Simulation summary

Task: estimate the PBEsol result for a two-dimensional (2D) nanosheet of SnSb2Te4 (-1% biaxial strain in its plane).
Answer: E_strained − E_unstrained 1.847 meV per atom and average in-plane stress (tensile positive) -1.092 N/m

Task: estimate the PBEsol result for TiAl2SrO6 in P4/mmm.
Answer: heat of formation -2.7 eV/atom